Compound, Space group, System, Method, DOS near EF (about ±0.4 eV) [states/eV per atom]
Nb₄N₅, "I4/m, tetragonal", "hafnium-on-niobium substitution (HfNb), dopant: Hf, 6.25%", HISS, 0.137